Simulation summary

When trichloro(cyclopentadienyl)hafnium adsorbed on a full inhibitor layer of bis(dimethylamino)dimethylsilane (bound by SiMe2(NMe2)2 + H* → SiC4H12N* + C2H7N; 1.7 per nm²) on a-HfO2 (6.7 OH/nm²) (lateral cell area 1.19 nm², under 10 Pa of gas) is calculated with transition-state theory on optB88-vdW//r²SCAN+rVV10 (remark: not checked against measurements; one patch of a glass that a learned potential made; with estimated vibrations), the log10 of the fractional coverage of physisorbed or chemisorbed intact molecules in equilibrium with the gas at 250 °C, not counting reactions is -7.7.
We ran scalar-relativistic ωB97M-V on the chromium–rhenium neutral-atom pair in isolation (lowest potential curve found, separated-atom asymptote set to zero) (remark: not checked against measurements; lacks spin-orbit coupling, which matters here) and found that its V(r = 1 Å) is 124.9 eV, its V(r = 1.1 Å) is 72.52 eV, its V(r = 1.2 Å) is 41.52 eV, its V(r = 1.3 Å) is 23.09 eV, its V(r = 1.4 Å) is 12.52 eV and its V(r = 1.5 Å) is 6.629 eV.